Simulation summary

At the DFT-r2SCAN level, Pa4H15 (I-43d) shows a m(Pa) of 0.77 μB.
According to DFT-r2SCAN, Cr2CoB2 (P4/mbm) has a m(Cr) of 1.52 μB, a m(Co) of 1.73 μB and a m(B) of -0.12 μB.
At the DFT-r2SCAN level, Sc6NiGa5 (Cmmm, no. 65) shows a m(Ni) of 0.62 μB.
According to r²SCAN+U+rVV10, HgTi2Br6 (C2/m, no. 12) has a m(Ti) of 0.89 μB.
According to DFT-r2SCAN, TiTaCo (Fddd, no. 70) has a m(Ti) of 0.34 μB, a m(Ta) of -0.08 μB and a m(Co) of -0.07 μB.
According to DFT-r2SCAN, Ni6RhPt3 (P21/m) has a m(Rh) of 1.02 μB.
According to r²SCAN+U, clinopyroxene NaCrGe2O6 has a m(Cr) of 2.43 μB.
At the DFT-r2SCAN level, K2CuHgF6 (I4/m, no. 87) shows a m(Cu) of 0.76 μB.
According to DFT-r2SCAN, Ti3VPd (Ima2, no. 46) has a m(V) of 0.30 μB.
According to DFT-r2SCAN, Sc2Co5GeB2 (P4/mbm, no. 127) has a m(Sc) of -0.15 μB and a m(B) of -0.04 μB.
According to DFT-r2SCAN, V2FeCo9 (P4/mmm, no. 123) has a m(V) of -1.17 μB and a m(Fe) of 3.03 μB.
At the DFT-r2SCAN level, PaCo2Ni (P4/mmm, no. 123) shows a m(Pa) of -0.27 μB, a m(Co) of 0.54 μB and a m(Ni) of 0.13 μB.
At the r²SCAN+U level, KFeAsF6 (C2, no. 5) shows a m(Fe) of 3.36 μB.
According to r²SCAN+rVV10, InPu2Cl6 (P-31m, no. 162) has a m(Pu) of 5.08 μB.
According to r²SCAN+rVV10, RbCdPuTe3 (Cmcm, no. 63) has a m(Pu) of 5.00 μB.
At the r²SCAN+U+rVV10 level, CsScVBr6 (P312, no. 149) shows a m(V) of 2.58 μB.
According to DFT-r2SCAN, UAm2N4 (Pbam, no. 55) has a m(U) of 0.20 μB and a m(Am) of 5.44 μB.
According to DFT-r2SCAN, WCo5 (P-62m) has a m(W) of -0.37 μB.
At the DFT-r2SCAN level, Sc9Hf2Zr (P4/mmm, no. 123) shows a m(Zr) of 0.04 μB.
According to r²SCAN+U+rVV10, KCuInCl6 (C2) has a m(Cu) of 0.61 μB.
At the r²SCAN+U level, Sr4Cu6F19 (I23, no. 197) shows a m(Cu) of 0.68 μB.
At the DFT-r2SCAN level, LaMnPN (P4/nmm, no. 129) shows a m(Mn) of 1.91 μB and a m(P) of -0.04 μB.
At the DFT-r2SCAN level, Ra2PuO2(PO4)2 (C2/m, no. 12) shows a m(Pu) of 1.65 μB.
According to r²SCAN+U+rVV10, copper(II) perrhenate (CuRe2O8) (P-1, no. 2) has a m(Cu) of 0.76 μB.